{"formula": "trigonal Bi2S3", "sg": "P31c, trigonal", "case": "-1.6% biaxial strain in the (0001) plane", "xc": "HSE06", "remark": "doubtful", "hole mass (harmonic mean over directions) [m_e]": 0.581}
{"formula": "tetragonal GaHg2NaS4", "sg": "I-42m, tetragonal", "case": "+0.75% biaxial strain in the (001) plane", "xc": "PBEsol", "hole mass (harmonic mean over directions) [m_e]": 0.317, "energy relative to the unstrained cell [meV/atom]": 0.315, "mean in-plane stress, positive in tension [GPa]": 0.271}